First-principles data

crystal	symmetry	case	experiment	functional	remark	vacuum work function [eV]
V₃W₃Cr₂	Immm, #71	(010) face, 8.5 Å slab	-	hybrid DFT (HSE06)	-	4.9
FeCr₂Se₄	C2/m, #12	(110) face, 6.8 Å slab	-	DFT-PBEsol	-	4.8
Ir₈Co	I4/mmm, #139	(100) face, 8.0 Å slab	-	DFT (r2SCAN)	doubtful	4.9
MgYAl4	-	(100) film, about 9 Å thick ({11-20} on the underlying hexagonal axes), with Zn for the outermost Mg	-	DFT-PBEsol	-	4.1
TaW₂Mo	F4̄3m, #216	(110) face, 9.0 Å slab	-	HISS+SOC	-	4.9
RuAl₆Si₂	P6̄2m, #189	(101̄0) face, 11.7 Å slab	-	DFT (r2SCAN)	-	3.8
Nb₃B₄	Immm, #71	(010) face, 6.6 Å slab	Nb3B4 (Immm): work function = 3.89 eV (298 K)	DFT (r2SCAN)	-	4.4
Mg₃Zn₂	Immm, #71	(100) face, 4.4 Å slab	-	DFT-PBEsol	-	3.8
GdFeO3-type LaTiO₃	-	(100) face, 8.4 Å slab	-	r²SCAN+D3(BJ)-ATM	-	2.7
ScAlGe	Cmcm, #63	(010) face, 4.9 Å slab	-	DFT-PBEsol	-	3.5
TiVFeCo	F4̄3m, #216	(110) face, 8.2 Å slab	-	DFT-PBEsol	-	4.4
TiNiCu₂	P4/nmm, #129	(100) face, 9.2 Å slab	-	TM	-	4.2
SrFe2P2	I4/mmm	(101) surface, 10.7 Å film	-	DFT-PBEsol	-	4.5
Ta₃Mo	-	(001) film, thickness ≈ 11 Å, indexed as {332} in the underlying cubic cell, Nb substituted for the outermost Ta	-	hybrid DFT (HSE06)	-	3.9
Co₂Pd₂Ni	R3m, #160	(112̄0) face, 3.9 Å slab	-	DFT (r2SCAN)	-	4.5
MgLaNi2Ga2	P-3m1	(11-20) surface, 6.3 Å film	-	DFT (r2SCAN)	-	3.9
LaRh₂B₂N	I4/mmm, #139	(100) face, 9.7 Å slab	-	MS0	-	3.8
Pd₂Ag₇	P3̄1m, #162	(0001) face, 13.9 Å slab	-	hybrid DFT (HSE06)	doubtful	4.2
Hf₂TiC₂	C2/m, #12	(001) face, 5.9 Å slab	-	DFT (r2SCAN)	-	2.8
ZrSn4S10	-	P substituting for S (site 2 of 5) in a sheet, 1 in 20	-	DFT-PBEsol	doubtful	6.5
HfZrAuAg	P4mm	(110) surface, 7.3 Å film	-	r²SCAN+SOC	-	4.3
AgInSn₃	C2/m, #12	(001) face, 17.4 Å slab	-	hybrid DFT (HSE06)	-	4.1
TaRh₈	I4/mmm, #139	(110) face, 11.4 Å slab	-	DFT (r2SCAN)	-	4.8
Fe3Al2B2	Cmmm	(110) surface, 8.5 Å film	-	DFT-PBEsol	-	4.7
CoNi₂Zn	R3̄m, #166	(112̄0) face, 3.8 Å slab	-	DFT-PBEsol	-	4.3
RuCuZn₂	-	(110) film, ca. 8 Å thick	-	DFT-PBEsol	-	4.7
YFe4Sn6	-	(001) film, about 9 Å thick (on the ordered crystal's own axes)	-	HISS	doubtful	4.6
RhPd2Cu5	I4/mmm	(100) surface, 7.6 Å film	-	DFT (LDA)	-	5.2
HfZr2NbN4	R3m	(11-20) surface, 7.9 Å film	-	HSE03	-	3.2
MnNb₂S₆	-	sheet	-	MS0	-	5.9
Cu8P	I4/mmm	(100) surface, 11.3 Å film	-	r²SCAN+D3(BJ)	-	4.3
CaZn₂GaSi	I4̄m2, #119	(100) face, 6.0 Å slab	-	DFT (LDA)	-	4.1